Calculated properties

CeNiGa$_6$ in P4/mmm, no. 123 by HSEsol (remark: doubtful: a missing or small moment may come from starting with too little spin, or none) → density of states within about 0.4 eV of the Fermi energy 0.562 states/eV per atom
Hf$_5$C$_4$N in I4/m, no. 87, (100) surface plane, 10.9-Å-thick slab by r2SCAN meta-GGA → workfunction 3.42 eV
SiBiTe$_3$ in R-3, no. 148, 2D sheet, 3-layer by r²SCAN+D3(BJ) → electron effective mass m* 0.13 m_0
Zr$_6$ZnSb$_2$ in P-62m, no. 189 by DFT (PBEsol) → elastic stiffness constant C$_{33}$ 166.1 GPa, elastic stiffness constant C$_{44}$ 76.32 GPa, Poisson's ratio ν$_H$ in the Hill approximation 0.271, longitudinal sound velocity v$_l$ (polycrystalline) 5.274 km/s, speed of sound (shear waves, polycrystal) 2.955 km/s, Θ$_D$ (elastic) 353.5 K
HfCoPt2 in I4/mmm, (100) surface, 7.8 Å film by r2SCAN meta-GGA → density of states within about 0.2 eV of the Fermi energy 0.651 states/eV per atom, spin polarization ratio near the Fermi energy -18.32 %, largest local magnetic moment (spin contribution) 2.054 Bohr magnetons
Mg$_2$ZnGa$_9$ in P4/mmm, no. 123, neutral magnesium self-interstitial (Mg$_{i}$), pure-element reservoirs, 24-atom supercell by r2SCAN meta-GGA (remark: doubtful) → E$_{form}$ -0.25 eV
Sc$_4$PdCu$_2$Ga in R-3m, no. 166, neutral copper on the palladium site (Cu$_{Pd}$), periodic cell with 32 atoms by r²SCAN+D3(BJ) → density of states within about 0.4 eV of the Fermi energy 0.659 states/eV per atom
Ga5Al7 in C2/m, (100) surface, 19.7 Å film by DFT (PBEsol) → surface energy γ 0.77 J/m2